SiO₂(101) (α-cristobalite, 4.9 single silanols/nm²), reaction Si-O-H* + Ti(OMe)4 → Si-O-Ti(OMe)3* + MeOH (next cycle's ligand exchange; following O-H* + SiCl4 → O-SiCl3* + HCl and then O-SiCl3* + H2O → O-SiCl2(OH)* + HCl and then O-SiCl2(OH)* + H2O → O-SiCl(OH)2* + HCl and then O-SiCl(OH)2* + H2O → O-Si(OH)3* + HCl; the grafted Si is bonded to one O of the surface), simulation box cross-sectional area: 1.63 nm2 / HSE06-D3(BJ)//r2SCAN+rVV10 / E_LUMO of the reacted slab vs. vacuum (any gas-phase product removed) -2.06 eV